Simulation summary

adsorbate-free Co (0001) facet, C atom (bonded to H, 2 C and Ru; C-C 1.50 to 1.54 Å, C-Ru 2.15 Å; one of 2 alike) of intact adsorbed (benzene)(1,3-cyclohexadiene)ruthenium, adsorbate coverage of 1.19 per nm²
functional: r2SCAN ΔSCF on r2SCAN+rVV10 geometries
remark: not checked against measurements; partly dissociated, with a bond stretched by over 18%
core-level C 1s binding-energy shift (relative to C bonded to H, 2 C and Ru in gaseous Ru(C6H6)(chd), C-C 1.43 to 1.52 Å, C-Ru 2.16 Å, after adding the adsorbate-free surface's work function): -0.38 eV
initial-state part of the C 1s shift (relative to C bonded to H, 2 C and Ru in gaseous Ru(C6H6)(chd), C-C 1.43 to 1.52 Å, C-Ru 2.16 Å, after adding the adsorbate-free surface's work function): 1.73 eV
final-state (screening) part of the C 1s shift (relative to C bonded to H, 2 C and Ru in gaseous Ru(C6H6)(chd), C-C 1.43 to 1.52 Å, C-Ru 2.16 Å, after adding the adsorbate-free surface's work function): -2.11 eV

Cl-covered monoclinic HfO₂(1̄11), 9.2 Cl atoms/nm², reaction Hf(tfac)2* + Cl* + Htfac(g) → Hf(tfac)3* + HCl(g) (tfac = trifluoroacetylacetonate) at a top Hf atom (originally bonded to 4 O and 3 Cl), 1.31 nm² supercell
functional: ωB97M-V//r2SCAN+rVV10
remark: not checked against measurements; crowded by its periodic images; includes the strain of a crowded layer; may include a rearrangement of the surface
ΔE of ligand uptake: -0.21 eV

the reaction Ru(C6H6)(chd)* → Ru(cyclo[CH2CHCHCHCHCH])(C6H6)* + H* on Ru(10-15) precovered with 1.2 chd per nm², 1.69 nm² cell, chd: 1,3-cyclohexadiene
functional: rev-vdW-DF2
remark: this method missed its lab check on clean surfaces' barriers; DFT didn't follow the whole path; the clean surface's value is doubtful
TS energy shift, covered minus clean surface, gas-referenced: 0.75 eV

the aqueous cleavage of the Si-Si bond of Si(SiH3)(OH)2-SiH3 (a cluster model of silicon) by OH⁻, 6 further explicit waters, etchant at 1 mol/L, associative path
functional: ωB97M-V/SMD//B3LYP-D4
remark: this method missed its lab check
electronic energy of the post-reactive complex measured from the reactants at infinite separation: -192.1 kJ mol⁻¹

wurtzite GaN (P63mc), interstitial Ta, net spin 0 μB at charge +3 and 1 μB at charge +2
functional: HISS + one-dimensional multiphonon theory with HSE06 coupling
remark: the same atoms are lower as another defect; other routes probably dominate; depends on where the coupling is taken; such values missed their lab check badly, and real capture can be far faster
electron capture cross section by direct multiphonon emission at 300 K for the defect in charge state +3: 8.2e-20 cm²

previously adsorbate-free (111) face of Cu₂O loaded with 0.8 HBr per square nanometer, 1.24 nm² supercell
functional: RPBE//r2SCAN+rVV10
remark: a rebuilt layer, which a real surface needn't reach; its electronic state is in doubt
change in vacuum level on surface modification, aligned to the potential in the slab interior: -0.04 eV

reaction Rh(CH2CHCHCH2)(Cp)* → Rh(cyclo[CCHCHCHCH])(CH2CHCHCH2)* + H* on Rh(211) precovered with 7.9 NH per nm², supercell area of 1.78 nm²
functional: harmonic transition-state theory on rev-vdW-DF2
remark: this method missed its lab check on clean surfaces' barriers; may be too fast, as any rise to the separated fragments isn't counted
log10 of the forward rate constant in s⁻¹ at 200 °C: 5.1
log10 of the forward rate constant in s⁻¹ at 300 °C: 6.2
log10 of the forward rate constant in s⁻¹ at 400 °C: 7.0
log10 of the unblocked reaction probability per gas-surface encounter at 300 °C (no blocking by the layer): -3.3

m-ZrO₂, Si-for-Zr substitution complexed with a Ta-for-Zr substitution, charge state -1, C1 symmetry
functional: HSE06 at r2SCAN's lattice
interatomic distance d_Si–O from the defect Si, averaged over 3 adjacent O atoms: 1.772 Å

diffusion of the pair of substitutional P and a vacancy on Al sites along the Σ5 (210)[001] symmetric tilt grain boundary in L12 Al3Sc
functional: RPBE
remark: not checked against measurements
migration barrier along [001]: 0.97 eV
migration barrier along [12̄0]: 1.02 eV
lowest-direction migration energy relative to bulk: -0.11 eV
migration barrier in the easiest direction minus the bulk's, plus the segregation energy: -1.62 eV

Ga at a Σ = 5 (001) twist boundary in bcc Mo, on the most open Mo site of the GB, 1 solute/0.99 nm²
functional: DFT (r2SCAN)
remark: this method missed its lab check
segregation energy from substitutional solution in bulk molybdenum (negative when the solute is bound): -0.24 eV

a-InGaZnO (In:Ga:Zn = 3:1:1), O atom (bonded to 3 In and 1 Zn at 1.97 to 2.21 Å), melt-quench model no. 7, without defects
functional: DFT (r2SCAN)
remark: such values missed their lab check; a learned potential made the glass
¹⁷O C_Q: 2.65 MHz
η (EFG): 0.87

transition state of the gas-phase silylation Co(tmeda)Cl2 + SiH2Cl2 → Co(SiHCl2)(tmeda)Cl + HCl, quartet path; tmeda: tetramethylethylenediamine
functional: ωB97X-D3(BJ)
spin density summed over the first reactant's atoms: 2.93

conversion of adsorbed TiCl₂ and adsorbed hydrogen into adsorbed TiCl and adsorbed HCl on Si/Ti-terminated Ti₅Si₃(0001)
functional: RPBE//rev-vdW-DF2
remark: this method puts whole depositions too far uphill; the program warned about an electronic state
energy change of the surface reaction, each species adsorbed on its own: 2.97 eV

La,P co-doped antipolar orthorhombic Pbca Hf₀.₅Zr₀.₅O₂ with 3.12% La and 3.12% P on the cation sites, zero external stress, random alloy modelled by one Hf₁₅Zr₁₅LaPO₆₄ SQS
functional: r2SCAN+rVV10
Bader charge of La (average): 2.15 e
Bader charge of Hf (average): 2.73 e
Bader charge of Zr (average): 2.69 e
Bader charge of P (average): 3.83 e
Bader charge of O (average): -1.36 e

CoSi2 (Fm-3m), randomly placed Pt atoms on Co sites, 12.1 per 100 lattice sites, or 36% of the Co sites
functional: DFT (PBEsol)
minimum interatomic distance r_min for Pt-Pt pairs: 3.80 Å
d_min(Pt–Co): 3.77 Å
d_min(Pt–Si): 2.40 Å
minimum interatomic distance r_min for Co-Co pairs: 3.74 Å
d_min(Co–Si): 2.24 Å
minimum interatomic distance r_min for Si-Si pairs: 2.46 Å

reaction Ir(MeCp)(chd)* → Ir(cyclo[CH2CHCHCHCHCH])(MeCp)* + H* on Ir(211) precovered with 5.5 H per nm², 1.82 nm² cell, chd: 1,3-cyclohexadiene
functional: r2SCAN+rVV10//rev-vdW-DF2
remark: the same calculation in rev-vdW-DF2 missed its lab check on clean surfaces' barriers
ETS relative to the gas-phase reactant: -3.73 eV